Computed values

## InGaZnO4 (amorphous, low density, 5.24 g/cm³), O atom (bonded to 2 In and 1 Zn at 1.97 to 2.10 Å), defect-free, quenched sample 4
r2SCAN results
remark: such values missed their lab check; a learned potential made the glass; the sign means little, as η is near 1
NQCC C_Q for ¹⁷O: 4.79 MHz
quadrupolar asymmetry parameter ηQ: 0.97